Simulation summary

triclinic SnPbC2Si8 (P1)
functional: SevenNet-l3i5 (machine-learned potential)
formation enthalpy: 0.28 eV atom⁻¹

TlBiCl6 (P312)
functional: r2SCAN+D3(BJ)
formation enthalpy: -1.05 eV atom⁻¹

monoclinic Hg2Sn2As3Sb (C2)
functional: DFT (LDA)
mean atomic volume: 29.3 A^3/atom

rhombohedral AuNCO (R-3), at p = 4 GPa
functional: DFT-PBEsol
static k value: 7.9

β-CdAg2I4 (I-42m)
functional: DFT-HSE06
theoretical minimum direct energy gap: 2.943 eV

SrCa2NSb (P4/mmm)
functional: DFT-PBEsol
second-order elastic constant C33: 126.6 GPa
second-order elastic constant C44: 42.18 GPa
Poisson's ratio (Hill): 0.174
longitudinal sound velocity v_l (polycrystalline): 5.373 km s⁻¹
aggregate shear-wave velocity V_S: 3.376 km s⁻¹
Debye temperature from elastic constants: 384.4 K

monoclinic Cs2KRbO4Cl2 (Cm)
functional: DFT-HSE06
highest Γ-point phonon frequency of the simulation cell: 1262 cm^-1
formation energy referenced to the Cm phases of CsRbO2Cl and CsKO2Cl: -2.376 meV atom⁻¹

rhombohedral VNbMoP3 (R3), under biaxial strain of +1.6% in the (0001) plane
functional: DFT-HSE06
mean atomic volume: 14.5 A^3/atom

Ga3BN2As2 (Cm)
functional: DFT-r2SCAN
formation enthalpy: -0.22 eV atom⁻¹

tetragonal Al6MoWCo4 (I4/mmm)
functional: DFT-PBEsol
mean atomic volume: 12.5 A^3/atom

orthorhombic ZrNb2Si6 (C222)
functional: DFT-PBEsol
formation enthalpy: -0.66 eV atom⁻¹

orthorhombic Au2Ni3AgIn2 (C222)
functional: DFT-PBEsol
formation enthalpy: -0.04 eV atom⁻¹

Al4PAs2Sb (R3m), at 1.5 GPa
functional: GFN1-xTB (tight binding)
mean atomic volume: 21.9 A^3/atom

tetragonal TaNi (P4/nmm)
functional: PET-OMat-S (machine-learned potential)
second-order elastic constant C44: 97.30 GPa
Poisson's ratio (Hill): 0.345
longitudinal sound velocity v_l (polycrystalline): 4.663 km s⁻¹
aggregate shear-wave velocity V_S: 2.269 km s⁻¹
Debye temperature from elastic constants: 311.0 K

Ti6Mo2Cu3Ni (I4mm)
functional: PET-OMat-S (machine-learned potential)
highest Γ-point phonon frequency of the simulation cell: 275.3 cm^-1

rhombohedral Sc2PbSnO6 (R-3)
functional: PET-MAD-S 1.6 (machine-learned potential)
lowest optical-branch frequency at the BZ center (negative for an imaginary mode): 38.17 cm^-1
average κ_L at 300 K: 1.982 W/m-K
in-plane (⊥ c) lattice thermal conductivity at 300 K: 2.090 W/m-K
κ_L along the c axis at 300 K: 1.764 W/m-K
average lattice thermal conductivity of the isotopically pure crystal at 300 K: 1.983 W/m-K